DFT results

When Na2MnSnO4 (space group P2/m) (spins alternating (010) planes) is calculated with DFT (PBEsol), the volume is 12 Å³/atom.
We ran DFT (PBEsol) on TeS2 (space group P41212) and found that its median energy of the optical transitions is 2.460 eV.